cubic diamond (C), N-N pair (N_C–N_C), charge +1, spin 1/2, about D3d symmetry, nucleus: C with 4 C at 1.54 Å, 4.85 Å from the atom with the most spin, mean of 6 alike by HSE06 => smallest-magnitude principal component of the carbon-13 HFC tensor 1.31 MHz, principal ¹³C hyperfine coupling constant of intermediate magnitude 1.36 MHz, principal ¹³C hyperfine coupling constant of largest magnitude 1.90 MHz, core spin-polarisation contribution to the ¹³C Fermi contact term -0.09 MHz
3C-CSi (F-43m, No. 216), B-Al pair (B_Si–Al_Si), 3C polytype, charge -1, spin 1/2, about Cs symmetry, nucleus: C with 3 Si at 1.85 to 1.87 Å and 1 Al at 1.98 Å, 3.39 Å from the atom with the most spin by HSE06 => smallest-magnitude principal component of the carbon-13 HFC tensor 1.06 MHz, principal ¹³C hyperfine coupling constant of intermediate magnitude 1.11 MHz, principal ¹³C hyperfine coupling constant of largest magnitude 11.7 MHz, core spin-polarisation contribution to the ¹³C Fermi contact term -3.73 MHz